We ran WC on a neutral phosphorus antisite on the aluminum site (P_Al) (site 2 of 3) in Ga₂Al₃P₄As (Cm) (30-site supercell, all Δμ = 0 relative to the elemental phases) (remark: doubtful: it includes the strain energy of another functional's geometry) and found that its defect formation energy is 2.95 eV.
We ran PBE+D3(BJ) on TiVS₄ (P2/m) and found that its average spacing between neighboring layers is 5.538 Å.
We ran LDA on the (110) surface of L10 NiCu (P4/mmm) (d_slab = 6.9 Å) and found that its surface energy σ is 2.49 J/m^2.
When B substituting for Ge (site 9 of 15) in SnGe15 (Cm) (1 in 30) is calculated with PBE, the energy of substitution is 0.94 eV.
When a neutral missing aluminum atom (V_Al) in CoAl (C2/m) (36-atom supercell) is calculated with PBEsol, the mean outward NN displacement Δr around the defect is -0.027 Å and the largest host-atom relaxation distance is 0.074 Å.
We ran LDA+SOC on a thin film exposing the (001) face of MgPt₂Al (around 10 Å in thickness, indices relative to the ordered structure's axes, outermost Mg exchanged for Cd) and found that its work function Φ is 4.61 eV.
We ran SevenNet-0 (machine-learned potential) on the (112̄0) surface of InAlPSb (P3m1) (d_slab = 6.4 Å) and found that its surface energy σ is 0.32 J/m^2.
We ran PBE on the (010) surface of ZrTiFe₂H₂ (Amm2) (d_slab = 9.0 Å) and found that its density of states within about 0.2 eV of the Fermi energy is 0.580 states/eV per atom, its spin polarization around the Fermi energy is -35.22 % and its maximum local spin moment is 2.644 μB.
We ran r2SCAN on Ge₂SbGaTe₅ (P3m1) (remark: doubtful: it includes the strain energy of another functional's geometry) and found that its formation energy from the elements is -0.09 eV/atom.
We ran PBE+D4 on the (112̄0) surface of Ga₂PAs (P3m1) (d_slab = 7.8 Å) and found that its calculated minimum vertical band gap is 1.842 eV. In experiments on GaP0.5As0.5 (alloy, F-43m), the smallest direct gap is 2.04 eV (polycrystal, 1e+17 carriers per cm³, 300 K, electroreflectance).
When B₄P₃N (P4̄3m) is calculated with PBE, the average volume per atom is 10.2 Å³ per atom.
When the (100) surface of BeZnSnGeP₄ (I4̄) (d_slab = 5.4 Å) is calculated with r2SCAN, the calculated band gap is 0.00 eV.
We ran r2SCAN on a neutral missing oxygen atom (V_O) (next to 2 Sc) in Ba₂ScTaO₆ (P4/mmm) (30-atom supercell) (remark: doubtful: the moment doesn't fit the electron count, so bands are partly filled on this k-mesh) and found that its total magnetic moment per cell is 1.125 μB and its maximum local spin moment is 0.037 μB.
We ran PBE on the (110) surface of B2 VFe (d_slab = 10.2 Å) (remark: doubtful) and found that its calculated band gap is 0.00 eV.
When a two-dimensional crystal of CdZnCl₄ is calculated with r2SCAN, the E_vac − E_CBM is 3.59 eV.
When MoPt₂ (Immm) is calculated with PBE, the density of states within about 0.2 eV of the Fermi energy is 0.606 states/eV per atom and the Fermi velocity averaged over the Fermi surface is 5.371 10⁵ m/s.
We ran PBEsol on an aluminum substitutional on silicon (Al_Si) (site 2 of 4) in GeSi₂C₂Sn (P3m1) (1 in every 12 substituted) and found that its a is 3.468 Å, its cell parameter along the c axis is 17.71 Å, its average nearest-neighbor distance at the doped site is 1.962 Å and its atomic volume change ΔΩ/Ω_0 is 0.020 %.
When MgCd₃Te₄ (R3m) is calculated with PET-OMat-S (machine-learned potential), the formation energy from the elements is -0.57 eV/atom.
When a two-dimensional crystal of alpha-PbO (P4/nmm) (layer count 5) is calculated with r²SCAN+rVV10, the E_vac − E_CBM is 2.56 eV.
We ran PET-MAD-S 1.6 (machine-learned potential) on RhCuAl₄ (I422) and found that its formation energy from the elements is -0.43 eV/atom.
When a calcium substitutional on lanthanum (Ca_La) in La₂GaAlO₆ (R3̄) (1 in every 6 substituted) is calculated with PBE, the calculated largest eigenvalue gap in the neighborhood of the Fermi level is 4.483 eV and the calculated E_LUMO − E_HOMO is 0.000 eV.
We ran PBE+D3(BJ) on the (110) surface of KNaLi₂Te₂ (Pmma) (d_slab = 9.3 Å) and found that its E_vac − E_CBM is 2.19 eV.
We ran PBEsol on a neutral molybdenum antisite on the titanium site (Mo_Ti) in HfTiMo₂Si₄ (C2/m) (32-atom supercell) and found that its density of states within about 0.4 eV of the Fermi energy is 0.447 states/eV per atom.
We ran PBEsol on Mg substituting for Lu in LaY2LuO6 (P3m1) (1 in 4) and found that its a is 3.694 Å, its cell parameter along the c axis is 11.60 Å, its ⟨d_NN⟩ (dopant site, 7-fold coordination) is 2.417 Å and its atomic volume change ΔΩ/Ω_0 is -0.253 %.